Simulation summary

When the (Al_Si + Au_Si) complex in diamond cubic Si (Fd-3m) (charge -1, spin 1/2, about Cs symmetry, nucleus: Au with 3 Si at 2.36 to 2.40 Å and 1 Al at 2.53 Å, part of the defect, 2.4 Å from the atom with the most spin) is calculated with r²SCAN on HSE06 geometries, the ∫(ρ↑ − ρ↓) dV over the atom's Voronoi cell is 0.162 electrons.